[r²SCAN+SOC] PtWGe in Pnma, orthorhombic: density of states within about 0.4 eV of the Fermi level = 0.563 states/eV per atom
[DFT-r2SCAN] MoLuO₄ in I4₁/amd, tetragonal: density of states within about 0.4 eV of the Fermi level = 0.355 states/eV per atom, spin polarisation near the Fermi level = 94.98 %, largest spin moment on one atom = 0.742 μB
[DFT-HSE06] SnCu₃CdMg in P6₃mc, hexagonal, with the lattice vectors of MgCdCu₃Ga: density of states within about 0.4 eV of the Fermi level = 0.205 states/eV per atom
[DFT-r2SCAN] NbCu2CoAl2 in Pmma, -1% uniaxial strain along [010]: density of states within about 0.4 eV of the Fermi level = 0.532 states/eV per atom, energy relative to the unstrained cell = 0.433 meV/atom, uniaxial stress, positive in tension = -1.002 GPa
[DFT-PBEsol] SnSTe in F-43m, on the lattice of ReSTe: density of states within about 0.4 eV of the Fermi level = 0.323 states/eV per atom, shear modulus (Hill average) = 18.65 GPa, Young's modulus (Hill average) = 53.20 GPa, elastic constant C11 = 147.8 GPa, elastic constant C12 = 106.1 GPa, elastic constant C44 = 17.33 GPa
[DFT-PBEsol] Hg₂AgMgTe₄ in Ama2, orthorhombic: density of states within about 0.4 eV of the Fermi level = 0.442 states/eV per atom, shear modulus (Hill average) = 9.36 GPa, Young's modulus (Hill average) = 26.14 GPa, Poisson's ratio (Hill average) = 0.397, longitudinal speed of sound in a polycrystal = 2.883 km/s, transverse speed of sound in a polycrystal = 1.193 km/s
[DFT-PBEsol] Ni₃Co₆MoTi₂ in R3m, rhombohedral: density of states within about 0.4 eV of the Fermi level = 0.983 states/eV per atom, shear modulus (Hill average) = 124.7 GPa, Young's modulus (Hill average) = 320.4 GPa, elastic constant C11 = 425.7 GPa, elastic constant C12 = 169.9 GPa, elastic constant C13 = 144.0 GPa
[DFT-PBEsol] SnPdHf₆ in P3, trigonal: density of states within about 0.4 eV of the Fermi level = 0.884 states/eV per atom
[DFT (LDA)] VMoTe₄ in P-3m1, trigonal: density of states within about 0.4 eV of the Fermi level = 0.461 states/eV per atom, spin polarisation near the Fermi level = -4.23 %, largest spin moment on one atom = 0.544 μB
[rev-vdW-DF2] TiMo3S6Te2 in P3m1, +1.6% biaxial strain in the (0001) plane: density of states within about 0.4 eV of the Fermi level = 0.253 states/eV per atom, energy relative to the unstrained cell = 6.242 meV/atom, mean in-plane stress, positive in tension = 3.240 GPa
[PBEsol+SOC] hexagonal Laves phase Co₃Mn₂Ge in P6₃/mmc, hexagonal: density of states within about 0.4 eV of the Fermi level = 1.064 states/eV per atom, largest spin moment on one atom = 3.487 μB, largest orbital moment on one atom, in size = 0.074 μB
[DFT-PBEsol] W₃Zr₃C₅ in Cm, monoclinic: density of states within about 0.4 eV of the Fermi level = 0.366 states/eV per atom
[DFT-HSE06] MnAu2Al in Pmmm, on the lattice of MnAu2Ga: density of states within about 0.4 eV of the Fermi level = 0.286 states/eV per atom, largest spin moment on one atom = 4.370 μB
[DFT-r2SCAN] Al₂CuCoIr₂Ti₂ in P-4m2, tetragonal, spin spiral, turn angle 120°: density of states within about 0.4 eV of the Fermi level = 0.490 states/eV per atom, largest spin moment on one atom = 1.467 μB, energy relative to the parallel start = 37.37 meV per Co atom
[rVV10] C₄H₆Se₄ in P2₁/c, monoclinic: density of states within about 0.4 eV of the Fermi level = 0.180 states/eV per atom
[DFT-PBEsol] Ag₂Mn in Pnma, orthorhombic: density of states within about 0.4 eV of the Fermi level = 0.636 states/eV per atom, largest spin moment on one atom = 3.762 μB
[TM] WNbTe₅ in P2₁/m, monoclinic: density of states within about 0.4 eV of the Fermi level = 0.393 states/eV per atom
[DFT-r2SCAN] In₂Co in Fddd, orthorhombic, uniaxially strained by +1.5% along [001], zero transverse strain (remark: doubtful: the average over energy may be far from the value at the Fermi level itself, and can even change the other way): density of states within about 0.4 eV of the Fermi level = 0.873 states/eV per atom
[rMS-RPBEl] VGaTi₃Se₈ in R3m, rhombohedral: density of states within about 0.4 eV of the Fermi level = 0.269 states/eV per atom, spin polarisation near the Fermi level = -38.65 %, largest spin moment on one atom = 1.925 μB
[DFT-PBEsol] PtPdFe₄B₄ in P4/m, tetragonal, ferromagnetic: density of states within about 0.4 eV of the Fermi level = 0.723 states/eV per atom, spin polarisation near the Fermi level = -27.93 %, largest spin moment on one atom = 1.833 μB
[DFT-PBEsol] Pt2Al in Pmma: density of states within about 0.4 eV of the Fermi level = 0.245 states/eV per atom
[DFT-HSE06] Cu₉NiPt₂ in Cmmm, orthorhombic, under biaxial strain of +4.5% in the (001) plane, other dimensions fixed: density of states within about 0.4 eV of the Fermi level = 0.299 states/eV per atom
[DFT-PBEsol] ZrCd2 in I41/amd, -2.25% biaxial strain in the (001) plane: density of states within about 0.4 eV of the Fermi level = 0.852 states/eV per atom, energy relative to the unstrained cell = 7.744 meV/atom, mean in-plane stress, positive in tension = -2.758 GPa
[DFT-HSE06] Al₈Ru₂Ni₃Rh₃ in P4mm, tetragonal: density of states within about 0.4 eV of the Fermi level = 0.215 states/eV per atom
[AM05] Sn₂InAuNi₈ in P3m1, trigonal, at 16 gigapascals: density of states within about 0.4 eV of the Fermi level = 0.795 states/eV per atom
[DFT-HSE06] Y4RuNi3 in P4/mmm: density of states within about 0.4 eV of the Fermi level = 0.444 states/eV per atom
[DFT (LDA)] AgNiCoSb₄ in C2/m, monoclinic, (010) biaxial strain, ε = +1%: density of states within about 0.4 eV of the Fermi level = 0.581 states/eV per atom
[HSE06+D3(BJ)] Mo2ReSnS8 in Pmm2, Pmm2 order with 0% unlike pairs: density of states within about 0.4 eV of the Fermi level = 0.056 states/eV per atom
[DFT-HSE06] ZnPt₃Sb₂ in Cmcm, orthorhombic, with the lattice vectors of Pt₃BiSb₂: density of states within about 0.4 eV of the Fermi level = 0.338 states/eV per atom
[DFT-PBEsol] Nb₁₂O₂₉ in C2/m, monoclinic, (100) biaxial strain, ε = +1.6%: density of states within about 0.4 eV of the Fermi level = 0.179 states/eV per atom, energy relative to the unstrained cell = 6.081 meV/atom, mean in-plane stress, positive in tension = 4.362 GPa
[DFT-HSE06] CrZr₂Hf₂N₅ in Immm, orthorhombic, ferromagnetic (001) planes stacked antiferromagnetically: density of states within about 0.4 eV of the Fermi level = 0.240 states/eV per atom, largest spin moment on one atom = 2.877 μB
[DFT (LDA)] TaMo₂TiS₈ in P-6m2, hexagonal: density of states within about 0.4 eV of the Fermi level = 0.315 states/eV per atom